DFT results

Q: What does r2SCAN+rVV10 give for hexagonal La3Au2Sb3 (P6_3/mmc, No. 194)?
A: The formation enthalpy is -1.2 eV/atom.

Q: What does r2SCAN+U shifted to the HSE06 gap give for trigonal NaMgUBr6 (P-31c, No. 163)?
A: The RI at 589 nm (polarization ⊥ c) is 1.90 and the refractive index for 589 nm light polarised parallel to the c-axis is 1.85.

Task: estimate the r2SCAN result for triclinic BaCd2Si3O9 (P-1, No. 2).
Answer: hull distance 0.0 meV atom⁻¹, cohesive energy per atom 5.58 eV/atom and density ρ 5.01 g/cm^3

Q: What does r2SCAN+rVV10 give for monoclinic Sr(SeH)Br (C2/m, No. 12)?
A: The shortest H–Se bond length is 1.46 Å and the shortest Sr–Br bond length is 3.05 Å.

Task: estimate the r2SCAN + spin-orbit coupling result for rhombohedral Li2MgVF6 (R3, No. 146).
Answer: MCA constant 0.0057 MJ/m³, magnetocrystalline anisotropy (MCA) 0.0037 meV per magnetic atom and spin magnetization 0.34 T

Task: estimate the r2SCAN result for Pu2C3-type Gd2C3.
Answer: gadolinium 5d density of states at the Fermi energy per eV per gadolinium atom 0.16, gadolinium 4f density of states at the Fermi energy per eV per gadolinium atom 0.024 and carbon 2p density of states at the Fermi energy per eV per carbon atom 0.075

Q: What does r2SCAN give for tetragonal Ba2In5Ge3 (P-4m2, No. 115)?
A: The electric field gradient (EFG) Vzz at barium nuclei is 0.69 ×10²¹ V/m², the EFG asymmetry parameter η at the Ba site is 0.69, the magnitude of CQ(Ba) is 3.96 MHz and the Ba NQR frequency ν_NQR (highest line) is 2.13 MHz.

Q: What does r2SCAN+U give for yavapaiite (KFe(SO4)2)?
A: The average on-site plus induced spin moment μs per Fe is 5 μB.

Q: What does r2SCAN+rVV10 give for orthorhombic CsEuHgSe3 (Cmcm, No. 63)?
A: The formation enthalpy is -1.3 eV/atom.

Q: What does r2SCAN+rVV10 give for monoclinic Sr6TeSe3S2 (C2/m, No. 12)?
A: The number of electrons in occupied 5s states per Te atom is 1.8, the VBM-referenced center of mass of the occupied Te 5s partial DOS is -9.59 eV, the number of electrons in occupied 5p states per Te atom is 5.5, the VBM-referenced center of mass of the occupied Te 5p partial DOS is -1.13 eV, the number of electrons in occupied 4p states per Se atom is 5.5 and the VBM-referenced center of mass of the occupied Se 4p partial DOS is -1.41 eV.

Q: What does r2SCAN give for orthorhombic NaLiSn2S4 (Fmm2, No. 42)?
A: The reflectivity (450 nm) is 21 %, the reflectivity (550 nm) is 28 %, the reflectivity (633 nm) is 33 % and the reflectivity (650 nm) is 34 %.

Q: What does r2SCAN give for hexagonal Mg5Pd (P-62m, No. 189)?
A: The optical absorption per unit volume of a small spherical particle in water between 400 and 700 nm is 12 μm²/μm³ and the optical absorption per unit volume of a small spherical particle in water between 700 and 1350 nm is 4.3 μm²/μm³.